Task: estimate the B3LYP-D4/C-PCM with no outer waters result for the monocation [Sr(C4H5O6)(H2O)7]⁺ in water solution (dodecahedral, singlet, ligand bound by 1 carboxyl O, protonated at alcohol O ×2 and carboxyl O; ligand, in any protonation state: L-tartrate).
Answer: d(Sr–O_carboxyl) 2.563 angstrom, shortest Sr–OH2 bond length 2.607 angstrom and Sr–H2O bond length (max) 2.673 angstrom